Simulation summary

* rhombohedral RbLaO2 (R-3m, #166): r2SCAN with independent particles and G0W0's gap, at 315 nm birefringence at 315 nm (if below the direct band gap) 0.101, real part of the refractive index at 315 nm (provided the direct gap exceeds the photon energy) 1.93